When the gas-phase reaction HfCp2Cl2 + Si(OH)(CH3)(OSiH3)2 → Hf(OSi(CH3)(OSiH3)2)Cp2Cl + HCl (second reactant: a molecular model of a silanol beside a methyl; surface modeled: a low-k organosilicate) is calculated with transition-state theory with Eckart tunneling on PBE0-D3(BJ)//ωB97X-D3(BJ) (remark: not checked against measurements; overstated, as the saddle lies below the reactants), the base-10 logarithm of the limiting high-pressure rate constant k∞ in cm³ molecule⁻¹ s⁻¹ at 100 °C is -16.5, the base-10 logarithm of the limiting high-pressure rate constant k∞ in cm³ molecule⁻¹ s⁻¹ at 200 °C is -16.8, the base-10 logarithm of the limiting high-pressure rate constant k∞ in cm³ molecule⁻¹ s⁻¹ at 300 °C is -17.0 and the base-10 logarithm of the limiting high-pressure rate constant k∞ in cm³ molecule⁻¹ s⁻¹ at 400 °C is -17.1.
We ran harmonic transition-state theory on RPBE//rev-vdW-DF2 on the reaction Mo(NH2)Cl* → Mo(NH)Cl* + H* on Mo/N-terminated β-Mo2N(001) and found that its log10 of the reverse rate constant in s⁻¹ at 300 °C, per site at unit coverages is 1.7.
We ran RPA@PBEsol//r²SCAN+rVV10 on RuCp2 adsorbed on bare α-Al2O3(0001) (adsorbed as the whole molecule, 0.73 per square nanometre) (remark: not checked against measurements) and found that its binding energy to the surface (negative if bound) is -1.06 eV.
When gaseous FeCp(SiH3) (name: (cyclopentadienyl)(silyl)iron) is calculated with ωB97M-V//ωB97X-D3(BJ) (remark: not checked against measurements), the electron affinity E(optimized neutral) − E(optimized anion) is 1.36 eV.
When tetragonal Nb₅Ge₃ (geometry optimized at the r²SCAN level) is calculated with r²SCAN + SOC, the areal ballistic conductance for transport normal to the (001) plane is 0.266 ×10¹⁵ S/m², the areal ballistic conductance for transport normal to the (100) plane is 0.318 ×10¹⁵ S/m², the areal ballistic conductance for transport normal to the (110) plane is 0.325 ×10¹⁵ S/m², the areal ballistic conductance for transport normal to the (101) plane is 0.293 ×10¹⁵ S/m² and the areal ballistic conductance for transport normal to the (111) plane is 0.303 ×10¹⁵ S/m².
When a free-standing HfO₂ slab (parent phase: polar orthorhombic Pca21, orientation: (011), cation layers: 8) (polar axis: c, adsorbed HF: 1 per face, cell area: 37 Å²) is calculated with r²SCAN+rVV10 (remark: not checked against measurements; includes the effect of the field from its faces' net charge; it may have no barrier to the lower form; rough, as the bare film leaves this phase; only metastable), the total-energy change on adsorption per HF added to the pristine slab (negative if stabilizing) is -1.875 eV.
We ran B3LYP-D4/C-PCM on the intermediate (IM) on the aqueous-phase pathway for Si–N bond breaking by HF in the Si(CH₃)₃-NHSiH₃ cluster model of SiCN (3 further explicit waters, etchant at 1 mol/L, associative path; at this point: adduct) and found that its silicon–nitrogen separation along the bond to the leaving group is 2.318 angstrom, its Si–F bond distance (new bond) is 1.800 angstrom and its angle subtended at the central atom by the added group and the leaving group is 180 deg.
When Ti-doped polar orthorhombic ZrO₂ (Pca2₁) with Ti on 6.25% of cation sites ((001) layer, +1% biaxial strain, one quasi-random Zr₃₀Ti₂O₆₄ structure, lowest polarization-inversion path found with no constraint on the path, 32 formula units) is calculated with r²SCAN+rVV10, the transition-state cell volume normalised by the number of cation sites is 34.46 Å^3 and the calculated energy gap (at the transition state) is 3.65 eV.
We ran ωB97X-D3(BJ) on gaseous HfCp⁺ (singlet, cation of: (cyclopentadienyl)hafnium) (remark: a ground state's spin is unsure) and found that its zero-point energy is 2.294 eV.
When H₂O* + O* → 2 OH* on the Si-terminated TaSi₂(10-12) surface is calculated with r²SCAN+rVV10//rev-vdW-DF2 (remark: the same calculation in rev-vdW-DF2 missed its lab check; the surface itself rearranges), the barrier height from the separately adsorbed reactants is 0.17 eV.
We ran LAK on r²SCAN geometries on the metal atom (of those within 4 Å) whose 1s level changes most at interstitial H (charge +1) in amorphous InGaZnO4 of low density (5.53 g/cm³) (remark: such values missed their lab check; a learned potential made the glass; some sites aren't minima in HSE06; some sites include a lasting rearrangement of the glass) and found that its magnitude of the ⁶⁷Zn quadrupole coupling constant C_Q, averaged over 11 sites where the metal is Zn is 27.5 MHz, its smallest magnitude of C_Q = e²qQ/h for ⁶⁷Zn among 11 sites where the species is Zn is 10.9 MHz, its greatest magnitude of C_Q = e²qQ/h for ⁶⁷Zn among 11 sites where the species is Zn is 56.7 MHz and its ⁶⁷Zn C_Q magnitude std. dev. (1σ, 11 Zn sites) is 12.4 MHz.
When one Bi adatom on free-standing monolayer 1H-MoS₂ with a 21.8° pentagon-heptagon tilt boundary containing Mo-Mo bonds (adatom at its adsorption site, supercell with 120 sheet atoms) is calculated with HSE06+rVV10 on r²SCAN+rVV10 geometries (remark: the cell has a second, opposite boundary), the HOMO energy relative to the vacuum level on the atom's side is -5.57 eV and the absolute LUMO level on the vacuum scale, atom side is -4.85 eV.
We ran PBEsol + Landauer transport on the asymmetric 22.6° grain boundary (13 -11 3)/(7 13 -9) (Σ13) in bcc Mo (remark: the same calculation in r2SCAN missed its lab check) and found that its ASR (area-specific resistance) is 0.864 fΩ m², its electron reflection coefficient R (mean), (13 -11 3) side incidence is 51.0 %, its electron reflection coefficient R (mean), (7 13 -9) side incidence is 51.9 % and its areal Landauer conductance is 0.5960 ×10¹⁵ S/m².
When the gas-phase reaction HfEt3 → HfEt2 + Et is calculated with a collision-limit estimate on PBE0-D3(BJ) (remark: not checked against measurements), the maximum possible log10 k∞ at 200 °C, k∞ in s⁻¹ is -11.5, the maximum possible log10 k∞ at 300 °C, k∞ in s⁻¹ is -6.1 and the maximum possible log10 k∞ at 400 °C, k∞ in s⁻¹ is -2.3.
We ran r²SCAN + T-matrix and Boltzmann transport on interstitial Fe in 3C-SiC (F-43m) (charge +2, no free-carrier scattering, 1e20 defects/cm³) (remark: this method missed its lab check on dopants that give free carriers; the defect's scattering is probably a little low) and found that its average phonon-defect scattering rate at 2 THz due to force-constant changes only is 0.034 ns⁻¹, its average phonon-defect scattering rate at 3 THz due to force-constant changes only is 0.19 ns⁻¹, its average phonon-defect scattering rate at 4 THz due to force-constant changes only is 0.69 ns⁻¹, its average phonon-defect scattering rate at 6 THz due to force-constant changes only is 5.1 ns⁻¹, its average phonon-defect scattering rate at 8 THz due to force-constant changes only is 67 ns⁻¹ and its average phonon-defect scattering rate at 12 THz due to force-constant changes only is 120 ns⁻¹.
When Si DB with Si_2O backbonding near the interface of HfO₂/SiO₂/Si(001) (0.5 Å into the Si from interface 4, the lower (001) face of Si against SiO2, total charge +1, reaction: Si-H + H on an anion → bare Si + H2) is calculated with HISS + transition-state theory with a kT/h prefactor (remark: one path at one site in one model; the same calculation in HSE06 missed its lab check), the base-10 logarithm of the reverse rate constant (s⁻¹) including zero-point energy at 125 °C is 4.9 and the base-10 logarithm of the reverse rate constant (s⁻¹) including zero-point energy at 400 °C is 8.4.